Calculated properties

amorphous In-Zn oxide (In:Zn = 5:1), In atom (bonded to 5 O; to 6 O without the defect; 3.43 Å from the defect) at an O vacancy (charge +2; the missing O was bonded to 4 In; nearest metals In at 2.3 Å, In at 2.7 Å, In at 2.7 Å, In at 2.8 Å and In at 3.4 Å) / DFT (r2SCAN) (remark: such values missed their lab check, which had only other elements; a learned potential made the glass; the sign means little, as η is near 1) / QCC C_Q for In-115: 254 MHz / asymmetry parameter of the nuclear quadrupole interaction: 0.95